DFT results

We ran DFT-r2SCAN on MgScGaTiO6 (R3) and found that its shear modulus is 90 GPa and its Young's modulus is 235 GPa.